Computed values

According to r²SCAN+rVV10, KYPdCl6 (P312) has a spacing between the uppermost valence band and the next one of like spin of 0.00 eV.